First-principles data

With DD-r²SCANH with spin-orbit coupling, we obtain for Cs2SrPbI6 [P4/mmm] a theoretical E<sub>gap</sub> of 2.15 eV.